Computed values

formula	symmetry	case	method	remark	result
BeGeS3	R3m	-2.4% biaxial strain in the (0001) plane	DFT (LDA)	-	strain energy 16.96 meV atom⁻¹; mean biaxial stress (tension positive) -6.476 GPa
MgBi2TiO6	R3	-0.8% biaxial strain in the (0001) plane	PET-OMat-S (machine-learned potential)	-	strain energy 1.516 meV atom⁻¹; mean biaxial stress (tension positive) -2.340 GPa
rock-salt sodium fluoride	Fm-3m	+1.5% shear strain between [001] and [110]	PBE+D3	-	strain energy 0.199 meV atom⁻¹; stress in shear 0.366 GPa
MgGeN2	R-3m	-1% biaxial strain in the (0001) plane	MACE-MPA-0+D3(BJ) (machine-learned potential)	-	strain energy 3.346 meV atom⁻¹; mean biaxial stress (tension positive) -5.731 GPa
InAlO3	R32	-1.2% biaxial strain in the (10-10) plane	MACE-MPA-0+D3(BJ) (machine-learned potential)	-	strain energy 3.069 meV atom⁻¹; mean biaxial stress (tension positive) -3.886 GPa
BiSbTe3	-	two-dimensional (2D) nanosheet, -1.5% biaxial strain in its plane	PET-OMAD-S+D3(BJ) (machine-learned potential)	-	strain energy 2.502 meV atom⁻¹; mean in-plane 2D stress (positive = tensile) -0.880 N/m
BaSrTiZrO6	F-43m	-2.4% biaxial strain in the (001) plane	DFT-PBEsol	-	strain energy 19.38 meV atom⁻¹; mean biaxial stress (tension positive) -10.16 GPa
Si2GeSn	P3m1	+1.5% uniaxial strain along [0001]	GFN1-xTB (tight binding)	-	strain energy 2.026 meV atom⁻¹; uniaxial stress (+ tensile, − compressive) 1.675 GPa
HfTiB2	P21/m	+0.5% biaxial strain in the (001) plane	PET-OMat-S (machine-learned potential)	-	strain energy 0.782 meV atom⁻¹; mean biaxial stress (tension positive) 2.079 GPa
CoFeB	Ima2	+1.6% biaxial strain in the (001) plane, other dimensions held	DFT-PBEsol	doubtful	strain energy 8.032 meV atom⁻¹
CdZn3S2Se2	Cmm2	+0.8% biaxial strain in the (100) plane	Stillinger-Weber (force field)	-	strain energy 1.113 meV atom⁻¹; mean biaxial stress (tension positive) 0.994 GPa
Li2NbBiO6	R-3	-2% biaxial strain in the (11-20) plane	DFT-PBEsol	-	strain energy 7.556 meV atom⁻¹; mean biaxial stress (tension positive) -5.534 GPa